First-principles data

1. alpha-Al2O3 (R-3c), interstitial H next to interstitial H, charge +2, atom: O with 1 H at 0.99 Å and 3 Al at 1.90 to 2.03 Å, 1.0 Å from the defect: r²SCAN ΔSCF (remark: such values missed their lab check) EB(O 1s) − EB(O 1s, perfect crystal) 2.48 eV, initial-state contribution to the O 1s core-level shift relative to the perfect crystal 2.18 eV, final-state contribution to the O 1s core-level shift relative to the perfect crystal 0.30 eV
2. a-In–Ga–Zn–O with cation ratio In:Ga:Zn = 1:1:4, O atom (of a hydroxyl; neighbours Zn at 2.06 Å (which has 3 O), In at 2.27 Å (6 O), In at 2.34 Å (6 O); H at 0.968 Å; 0.97 Å from the defect) at interstitial H (charge -1; as a hydroxyl; nearest metals Zn at 2.3 Å, In at 2.6 Å, Ga at 2.7 Å, In at 2.8 Å and Ga at 2.8 Å): r²SCAN ΔSCF (remark: a learned potential made the glass; it may ionize in a larger cell; metals trap two of the electrons, and in HSE06 such forms are almost never as stable as charge +1; without the cell's charged background, about 0.2 eV higher per unit of positive charge) O 1s binding energy relative to the average for oxygen in the defect-free film 1.45 eV
3. (2×2)-O_fcc/Ir(111) at θ_O = 0.25, O atom (bonded to O, and to 2 Ir of the surface) of intact adsorbed O2, coverage 0.98 × 10¹⁴ cm⁻²: r²SCAN ΔSCF on r²SCAN+rVV10 geometries (remark: not checked against measurements) O 1s CLS relative to O coordinated to 2 H in an isolated H2O molecule, with the pre-adsorption surface work function added -2.94 eV, initial-state component of the O 1s XPS chemical shift with respect to O coordinated by 2 H in gaseous H2O, after addition of the adsorbate-free substrate's work function 3.64 eV, relaxation contribution to the O 1s chemical shift relative to O bonded to 2 H in the free H2O molecule, after addition of the adsorbate-free substrate's work function -6.58 eV
4. SiO2 on Si(001) under 1.5% biaxial compression, O atom (bonded to 2 Si at 1.61 to 1.68 Å with an angle of 131°; 3.1 Å from the defect's centre; 1.5 Å into the amorphous SiO2 from the interface) at a Si dangling bond (backed by three Si, a centre of the Pb family) (charge -1; 0.7 Å into the Si from the interface) in a stack: HSE06 ΔSCF (remark: atoms' shifts narrowly missed their lab check; one small model of the interface) O 1s binding energy shift relative to the average inside the defect-free amorphous SiO2 -1.53 eV